DFT results

Compound; Symmetry; Method; Result
triclinic Hg2(H4TeO6)(H6TeO6)·2H2O; P-1; r²SCAN+rVV10; "electron effective mass at 11° from [101] 0.50 mₑ; effective electron mass at 14° to the b* axis 1.5 mₑ; electron effective mass at 17° from [10−1] 6.4 mₑ"
tetragonal CaNiBi2; P4/nmm; r²SCAN+rVV10; ρλ along the worst axis 63.2 ×10⁻¹⁶ Ω m²
ZrPdGa2; P4/mmm; r2SCAN meta-GGA; "optical dielectric constant (real part, 633 nm) -0.82; dielectric loss factor ε″ at 633 nm wavelength 16"
trigonal W2MoSe2S4; P3m1; r²SCAN+rVV10; "5d orbital population per W atom (occupied states) 5.0; occupied W 5d band centre relative to the VBM -3.45 eV; 4d orbital population per Mo atom (occupied states) 5.1; occupied Mo 4d band centre relative to the VBM -3.80 eV; 4p orbital population per Se atom (occupied states) 4.2; occupied Se 4p band centre relative to the VBM -3.51 eV"
Sc2Zn2Al; Immm; r2SCAN meta-GGA; "ρλ along the worst axis 17.3 ×10⁻¹⁶ Ω m²; spin polarization of the current 4 %"
Mg3Pd2Ag3; P-62m; r2SCAN meta-GGA; "reflectance at 450 nm 57 %; reflectance at 550 nm 70 %; reflectance at 633 nm 85 %; reflectance at 650 nm 86 %"
tetragonal CsCuPS4; I4/mcm; r²SCAN+rVV10 shifted to the HSE06 gap; "long-wavelength limit of the optical refractive index n∞ 2.07; ε∞ 4.30; optical constant n at 589 nm 2.20; Δn (long-wavelength limit) 0.353; optical birefringence at 589 nm 0.844; photon energy at which the direct absorption coefficient reaches 1 μm⁻¹ 2.01 eV"
triclinic C8H16CdCl4N6O2; P-1; r²SCAN+rVV10; formation energy -0.46 eV atom⁻¹
orthorhombic Fe2RhPt3; Cmmm; r2SCAN meta-GGA; "free-carrier plasma energy without interband screening 5.06 eV; minimum Drude plasma frequency over polarization directions 4.23 eV; LSPR quality factor −ε′/ε″ (λ = 633 nm) 0.17; solar absorptivity of the opaque material 33 %; visible light transmittance of a 10 nm film 13 %; width of the hyperbolic region 0.00 eV"
tetragonal AlCrTiO6; P4_2nm; r²SCAN+U; "average Al Bader charge 2.60 e; average Cr Bader charge 2.23 e; average Ti Bader charge 2.41 e; average O Bader charge -1.21 e"
CaMg2Pt; Pnma; r2SCAN meta-GGA; "interband part of Im ε(ω) at a photon energy of 0.5 eV 77; interband part of Im ε(ω) at a photon energy of 0.75 eV 39; interband part of Im ε(ω) at a photon energy of 1 eV 46; interband part of Im ε(ω) at a photon energy of 1.25 eV 28; interband part of Im ε(ω) at a photon energy of 1.5 eV 19; interband part of Im ε(ω) at a photon energy of 2 eV 11"
MgTaRu2; Fm-3m; r2SCAN meta-GGA; "average Mg Bader charge 1.59 e; average Ta Bader charge 1.19 e; average Ru Bader charge -1.39 e"